Simulation summary

Formula; Functional; Remark; Result
single S adatom on the Cu(110) surface; PBEsol; the same calculation in r2SCAN+rVV10 missed its lab check on barriers; "hopping diffusion barrier in the easiest direction 0.385 eV; hopping diffusion barrier in the second easiest direction 1.063 eV"
a single Cr adatom on Ir(100); RPBE; "the same calculation in r2SCAN+rVV10 missed its lab check on barriers; functionals disagree on its spin"; hopping diffusion barrier in the easiest direction 0.745 eV
a single Mn adatom on Mo(211); r2SCAN+rVV10; "this method missed its lab check on barriers; the slab's magnetism may be an artefact"; "hopping diffusion barrier in the easiest direction 0.329 eV; hopping diffusion barrier in the second easiest direction 1.438 eV"
single Sb adatom on the Ru(10-10) surface; RPBE; "the same calculation in r2SCAN+rVV10 missed its lab check on barriers; the program warned about an electronic state; the slab's magnetism may be an artefact"; "hopping diffusion barrier in the easiest direction 0.366 eV; hopping diffusion barrier in the second easiest direction 1.018 eV"